Calculated properties

an additional F atom in a-Ru$_{50}$Ta$_{50}$ (in one cell, at the highest saddle of the easiest endless path, with nearby atoms Ta 2.09, Ta 2.18, Ta 2.18, Ru 2.20 Å away, without zero-point energy) was studied in r²SCAN (remark: not checked against measurements; for H in metallic glasses such barriers are mostly above the measured ones; a learned potential made the glass), where its activation energy of permeation (per atom, from F2 gas) equals -0.25 eV and its activation energy of diffusion equals 1.81 eV. The reaction Si3H8(g) + H* → SiH3* + Si2H6(g) (exchange with a surface group; the molecule's Si atom gives one of its own H atoms to the leaving group, and takes the surface's) at a surface Si atom on hydrogen-covered silicon (001)-2×1 surface with a single subsurface phosphorus atom immediately under the reacting site (cell cross-section 2.36 nm² parallel to the surface) was studied in transition-state theory on HSE06-D3(BJ)//r²SCAN+rVV10 (remark: not checked against measurements; its electronic state is in doubt; other bonds change too), where its log10 of the rate of crossing the barrier in s⁻¹ (from the gas at 1 Torr, per free site, 400 °C) equals -6.3, its log10 of the rate of crossing the barrier in s⁻¹ (from the gas at 1 Torr, per free site, 600 °C) equals -4.3, its log10 of the rate of crossing the barrier in s⁻¹ (from the gas at 1 Torr, per free site, 800 °C) equals -3.0, its log10 of the rate of crossing the barrier in s⁻¹ (from the gas at 1 Torr, per free site, 1000 °C) equals -2.0, its log10 of the rate constant of crossing the barrier in s⁻¹ (from the adsorbed state, 400 °C) equals 1.2 and its log10 of the rate constant of crossing the barrier in s⁻¹ (from the adsorbed state, 600 °C) equals 4.1.